Simulation summary

Co$_2$P$_2$O$_7$ (C2/m)
functional: mTASK
net magnetization: 0.55 μB/atom

Sc$_2$Ti$_2$O$_7$ (C2/m), at the lattice parameters of Sc$_2$Si$_2$O$_7$
functional: GW (G0W0 from PBE)
computed energy band gap: 5.79 eV

MgCrO$_4$ (Cmcm)
functional: LDA
computed direct gap E$_g$,dir: 2.381 eV

ZrMoSeTe$_3$ (P3m1)
functional: r2SCAN+rVV10
computed energy band gap: 0.00 eV

rutile SnO$_2$ (P4$_2$/mnm), uniaxial strain ε = -1.2% along [100]
functional: r2SCAN
energy relative to the unstrained structure: 0.693 meV per atom
σ (uniaxial, tension positive): -1.493 GPa

InAl3As2P2 (P3m1)
functional: HSE06
computed energy band gap: 2.17 eV

Sn2SeS3 (R-3m), -1.2% biaxial strain in the (0001) plane
functional: MACE-MPA-0 (machine-learned potential)
energy relative to the unstrained structure: 1.976 meV per atom
⟨σ$_∥$⟩ (tension positive): -1.084 GPa

Mg2ZnSn3O6 (Fmm2)
functional: PBEsol
transverse sound velocity v$_t$ of the polycrystalline aggregate: 2.003 km s⁻¹
Debye characteristic temperature from elastic data: 264.2 K

Ca$_4$AsSe$_2$Cl (I4/mmm)
functional: PBEsol
remark: without LO-TO splitting
ω$_{max}$(Γ): 218 1/cm

Hf$_2$Ta$_3$N$_4$ (P$\bar{3}$m1)
functional: SevenNet-0 (machine-learned potential)
remark: without LO-TO splitting
ω$_{max}$(Γ): 461 1/cm

NiCu$_4$Al$_5$ (P4/mmm)
functional: PBEsol
incompressibility: 140 GPa

Sr6Sb2AsBr3 (C2/m)
functional: HSE06
computed energy band gap: 1.75 eV

moissanite-6H (SiC), biaxial ε$_∥$ = +0.8%, (0001) plane
functional: r2SCAN
energy relative to the unstrained structure: 2.477 meV per atom
⟨σ$_∥$⟩ (tension positive): 4.833 GPa

EuIr$_2$Ge$_2$ (I4/mmm), at the lattice parameters of CaIr$_2$Ge$_2$
functional: PBEsol
lowest zone-center optical phonon frequency (negative if imaginary): 102.8 1/cm

V$_3$Ag (Pm$\bar{3}$n)
functional: MACE-MPA-0 (machine-learned potential)
enthalpy of formation: 0.32 eV atom⁻¹

InBr3 (C2/m)
functional: HSE06+D3
mean separation ⟨d⟩ between indium and its 6 closest neighbors: 2.688 angstrom